Computed values

In₃Ga₂AlAs₆ (space group P4̄m2), +3.6% uniaxial deformation along [100]
functional: GGA-PBEsol
strain energy Es: 8.162 meV/atom
σ (uniaxial, tension positive): 2.839 GPa

cubic MgPb₂TeO₆, (001) plane strained biaxially by +0.75%
functional: GGA-PBEsol
strain energy Es: 1.038 meV/atom
average in-plane stress (tensile positive): 1.715 GPa

Zr₂Nb₃C₂N₃ (space group Cm), +1.5% uniaxial deformation along [100]
functional: GGA-PBE
remark: doubtful: it includes the strain energy of another functional's geometry
strain energy Es: -1.479 meV/atom

CdHgS₂ (space group P3m1), +1% uniaxial deformation along [0001]
functional: GGA-PBE
strain energy Es: 0.494 meV/atom
σ (uniaxial, tension positive): 0.592 GPa

PdNi7Si8 (space group Cm), -2% biaxial strain in the (001) plane
functional: GFN1-xTB (tight binding)
remark: doubtful: it relaxed to a cell whose proportions differ from the given one's by over 8%
strain energy Es: 4.849 meV/atom
average in-plane stress (tensile positive): -2.678 GPa

ScAlO₃ (scandium orthoaluminate) (space group C2/m), -2% uniaxial deformation along [010]
functional: MACE-MPA-0 (machine-learned potential)
strain energy Es: 3.911 meV/atom
σ (uniaxial, tension positive): -5.976 GPa

Ca₂H₃PO₆ (space group P6̄2m), +1.2% uniaxial deformation along [0001]
functional: GGA-PBEsol
strain energy Es: 0.328 meV/atom
σ (uniaxial, tension positive): 1.208 GPa

WMo2S6 (space group Cm), +3% biaxial strain in the (001) plane
functional: PET-MAD-S 1.6+D3(BJ) (machine-learned potential)
strain energy Es: 28.49 meV/atom
average in-plane stress (tensile positive): 7.897 GPa

SiO₂ (silicon dioxide) (space group C2), -1% uniaxial deformation along [010]
functional: GGA-PBEsol
strain energy Es: 0.396 meV/atom
σ (uniaxial, tension positive): -0.678 GPa

KBiTe₂ (space group R3̄m), (0001) plane strained biaxially by -0.8%
functional: r²SCAN
strain energy Es: 0.792 meV/atom
average in-plane stress (tensile positive): -0.432 GPa

MgZn7O8 (space group R3m), -1% biaxial strain in the (10-10) plane
functional: rigid-ion Morse (force field)
strain energy Es: 1.287 meV/atom
average in-plane stress (tensile positive): -1.754 GPa

WN₂ (tungsten dinitride) (space group Fd3̄m), +1.5% uniaxial deformation along [001]
functional: PET-MAD-S 1.6 (machine-learned potential)
strain energy Es: 0.820 meV/atom
σ (uniaxial, tension positive): 0.642 GPa

MgZnGe₂O₆ (space group R3), (0001) plane strained biaxially by -1%
functional: GGA-PBEsol
strain energy Es: 3.167 meV/atom
average in-plane stress (tensile positive): -4.698 GPa

Ge3Si3N8 (space group Imm2), +3% biaxial strain in the (001) plane
functional: PET-MAD-S 1.6 (machine-learned potential)
strain energy Es: 23.35 meV/atom
average in-plane stress (tensile positive): 13.19 GPa

MoTe2, sheet, +3% biaxial strain in its plane
functional: PET-OMat-S (machine-learned potential)
strain energy Es: 20.14 meV/atom
mean in-plane stress (σxx + σyy)/2 (negative in compression): 2.776 N/m

MgBe2P2 (space group P-3m1), -0.8% uniaxial strain along [11-20]
functional: DFT-LDA
strain energy Es: 0.545 meV/atom
σ (uniaxial, tension positive): -1.568 GPa